Simulation summary

AlSiTe$_3$ [P$\bar{3}$1m, #162] by r2SCAN+rVV10 => calculated Kane energy of the transition across the least direct gap 0.00 eV, calculated height of the onset of absorption above the band gap 0.40 eV
Ni3CdBiS2 [R-3m] by DFT (PBEsol) => resistivity at 300 K of a square wire 8 nm wide 29.3 μΩ cm
Ca$_3$CdAl$_6$O$_{12}$ [R3m, #160] by DFT (r2SCAN) => net moment 0.00 μB per atom
Li$_2$Be(CN$_2$)$_2$ [P4$_2$/nnm, #134] by hybrid DFT (HSE06) => net moment 0.00 μB per atom
Cu$_2$ZrCl$_6$ [R$\bar{3}$, #148] by r2SCAN+rVV10 => density 3.52 g/cm³, energy above competing phases 16 meV/atom, cohesive energy 3.92 eV/atom
bismoclite (bismuth(III) oxychloride) by r2SCAN+D3 => total width of the hyperbolic ranges 279 cm⁻¹, lowest optical vibration 69 cm⁻¹
LaBeSi [P63/mmc] by DFT (PBE) => density 4.79 g/cm³, energy above competing phases -33 meV/atom, cohesive energy 4.73 eV/atom, states at Fermi level 0.76 per eV per atom
ZrNi$_2$Si$_2$ [I4/mmm, #139] by r2SCAN, from the optical spectrum => plasma energy of the free electrons 5.33 eV
CrS (chromous sulfide) [P6$_3$/mmc, #194] by DFT (r2SCAN) => largest atomic moment 3.35 μB, magnetisation 0.00 T, size of the spin polarisation at Fermi level 0.0 %, lead of parallel spins over the best other order -85 meV per magnetic atom [experiment: CrS (monoclinic, C2/c): ordered moment = 3.4 μB (for Cr, neutron diffraction)]
MoRh$_2$Zn [P4/mmm, #123] by linear response in r2SCAN => electron-phonon coupling λ 0.51
BaSb$_2$O$_4$ [C2/m, #12] by DFT (r2SCAN) => net moment 0.00 μB per atom
LaY [P4/mmm, #123] by DFT (r2SCAN) => energy of formation 0.04 eV per atom
RbSc$_4$Se$_5$ [P$\bar{6}$m2, #187] by r2SCAN+rVV10, for the best-conducting or the mean polarisation (remark: above a zero of ε1 at 0.35 eV that is too damped to count) => energy of the lowest plasmon for the best-conducting or the mean polarisation 1.87 eV
BaSn$_3$ [P6$_3$/mmc, #194] by r2SCAN+rVV10, for the best-conducting or the mean polarisation => energy of the lowest plasmon for the best-conducting or the mean polarisation 11.40 eV
CaIr$_2$P$_2$ [P3$_2$21, #154] by DFT (r2SCAN) => share of the lattice thermal conductivity that is tunnelling between modes at 300 K by the Boltzmann equation in r2SCAN 3 %, ratio of the best direction's lattice thermal conductivity to the worst's at 300 K by the Boltzmann equation in r2SCAN 1.63, lattice thermal conductivity in its worst direction at 300 K by the Boltzmann equation in r2SCAN 4.05 W/(m K), mean width of the phonons, as a share of their frequency, at 300 K by the Boltzmann equation in r2SCAN 1.0 %, lattice thermal conductivity in its best direction at 300 K by the Boltzmann equation in r2SCAN 6.62 W/(m K), free path beyond which half of the heat is carried at 300 K by the Boltzmann equation in r2SCAN 53.6 nm
SeBr$_2$ (selenium(II) bromide) [Fdd2, #43] by r2SCAN+rVV10 => net moment 0.00 μB per atom
NaBP2O7 [Pcca] by DFT (r2SCAN) => calculated least direct gap 6.68 eV
KAlH$_4$ (potassium tetrahydroaluminate) [Ama2, #40] by DFT (r2SCAN) => energy of formation -0.25 eV per atom [experiment: KAlH4 (Pnma): formation enthalpy = -183.7 kJ/mol (single crystal, 298 K)]
NaAgBr$_2$ [P4/mmm, #123] by DFT (r2SCAN) (remark: without LO-TO splitting) => top optical phonon 167 cm⁻¹
K$_2$Na$_3$Au$_5$H$_{15}$ [I4/mmm, #139] by hybrid DFT (HSE06) => calculated band gap 1.26 eV
Ho$_2$CrO$_6$ [C2/c, #15] by DFT (r2SCAN) => energy of formation -3.04 eV per atom
CuSbSe$_2$ (copper antimony diselenide) [Pnma, #62] by HSE06+D3 => calculated least direct gap 0.78 eV, density 6.51 g/cm³, energy above competing phases 81 meV/atom
Cs$_2$SeCl$_6$ (cesium hexachloroselenate(IV)) [Fm$\bar{3}$m, #225] by an independent-particle absorption spectrum (r2SCAN+rVV10, shifted to HSE06's gap) => birefringence at 589 nm 0.000, refractive index at 589 nm 2.18, calculated height of the onset of absorption above the band gap 0.22 eV
RbMnS$_2$ [C2/c, #15] by r2SCAN+rVV10 => net moment 0.00 μB per atom
KLiBe$_2$F$_6$ [I4$_1$/a, #88] by r2SCAN+rVV10 => density 2.31 g/cm³, energy above competing phases 12 meV/atom, cohesive energy 4.96 eV/atom
rhombohedral AsKP2Zn4 [#166] by DFT (r2SCAN) => hole mass in the heaviest direction 4.57 mₑ, holes' distance to the next band at their edge 0.00 eV, electrons' least distance to the next band, among the states near their edge 0.55 eV, holes' least distance to the next band, among the states near their edge 0.00 eV, complexity factor of the electrons 17.5
CaNb2O6 [C2/m] by DFT (PBE) => net moment 0.00 μB per atom
Hg$_3$BO$_3$ [R$\bar{3}$, #148] by DFT (r2SCAN) => volume 17.4 Å³ per atom
LuYSnC [P6$_3$mc, #186] by DFT (r2SCAN) => energy of formation -0.69 eV per atom
RuOsSi$_2$ [Fm$\bar{3}$m, #225] by anisotropic Eliashberg theory in PBEsol => superconducting temperature by anisotropic Eliashberg theory 0.0 K
NaLaOsH$_6$ [F$\bar{4}$3m, #216] by DFT (r2SCAN) => net moment 0.00 μB per atom
Nowotny–Juza lithium zinc phosphide by DFT (r2SCAN) => density 3.69 g/cm³, energy above competing phases -132 meV/atom, cohesive energy 2.80 eV/atom